First-principles data

| Crystal | Space group | Case | Functional | Result |
|---|---|---|---|---|
| WAlO$_{4}$ | C2/m, #12 | (001)-plane biaxial strain: +1.2% | GGA-PBEsol | energy relative to the unstrained cell 3.376 meV/atom; mean in-plane stress, positive in tension 4.793 GPa |
| ScCr$_{2}$AlO$_{6}$ | R3, #146 | +0.8% [0001] uniaxial strain | rigid-ion Morse (force field) | volume 10 Å³ per atom |